According to DFT-HSE06, a (10-10) slab of hexagonal Ba2Mg6Sn3 in P-62m, no. 189 (15.1 Å film) (remark: doubtful: it includes the strain energy of another functional's geometry) has a surface energy of 0.56 J/m2. At the DFT-HSE06 level, a (010) slab of monoclinic Mg3S2Se in Cc, no. 9 (6.1 Å film) shows a surface energy of 0.57 J/m2. At the PET-OMat-S (machine-learned potential) level, the (110) surface of WMo2Co2 in I4mm (10.9 Å film) shows a surface energy of 2.52 J/m2. According to SevenNet-0 (machine-learned potential), a (11-20) slab of hexagonal BaO3Pd in P63mc, no. 186 (5.7 Å film) has a surface energy of 0.61 J/m2. According to r2SCAN+rVV10, a (10-10) slab of hexagonal NV2Zn in P63/mmc, no. 194 (7.4 Å film) has a surface energy of 2.88 J/m2. At the r2SCAN+SOC level, a (100) slab of tetragonal BaCa3Pd in I4mm, no. 107 (5.7 Å film) (remark: doubtful: it includes the strain energy of another functional's geometry) shows a surface energy of 0.44 J/m2. According to SevenNet-l3i5 (machine-learned potential), a (010) slab of orthorhombic iridium monosilicide (6.5 Å film) has a surface energy of 1.44 J/m2. According to DFT-PBEsol, a (110) slab of rock-salt strontium sulfide in Fm-3m, no. 225 (4.2 Å film) has a surface energy of 0.75 J/m2. According to vdW-DF-C09, the (100) surface of TiMnO4 in I-4m2 (7.4 Å film) (remark: doubtful: it includes the strain energy of another functional's geometry) has a surface energy of 1.03 J/m2. According to DFT-HSE06, a (11-20) slab of trigonal MgPb2SSe2 in P3m1, no. 156 (10.2 Å film) has a surface energy of 0.32 J/m2. According to WC, a (100) slab of tetragonal CuGe2LaNi in I-4m2, no. 119 (4.2 Å film) (remark: doubtful: it includes the strain energy of another functional's geometry) has a surface energy of 1.55 J/m2. At the DFT-r2SCAN level, a (100) slab of tetragonal Ba2I2MgS2 in I4/mmm, no. 139 (7.4 Å film) shows a surface energy of 0.49 J/m2. According to SevenNet-l3i5+D3(BJ) (machine-learned potential), a (010) slab of monoclinic Cd3S3SeZn in Cm, no. 8 (6.1 Å film) has a surface energy of 0.50 J/m2. At the DFT-r2SCAN level, a (010) slab of monoclinic GeNiV in P21/m, no. 11 (10.1 Å film) shows a surface energy of 2.12 J/m2. At the DFT (LDA) level, a (100) slab of tetragonal Ru2Si2U in I4/mmm, no. 139 (8.2 Å film) (remark: not the ground state; doubtful: it includes the strain energy of another functional's geometry) shows a surface energy of 2.56 J/m2. According to DFT-HSE06, the (100) surface of K2SnBr4 in C2/m (18.6 Å film) has a surface energy of 0.13 J/m2.